According to HSE06, Ba₂CdF₆ (I4/mmm) (same cell size and shape as Ba₂MgF₆) has a mean distance to the nearest neighbour of 2.296 Å and a mean distance from the Cd site to its 6 nearest neighbours of 2.084 Å.
At the r2SCAN level, In2O3 (Pbcn) (+1.2% shear strain between [001] and [010]) shows a mean distance to the nearest neighbour of 2.144 Å, a shortest distance from O to its first shell of neighbours of 2.134 Å and a longest distance from O to its first shell of neighbours of 2.306 Å.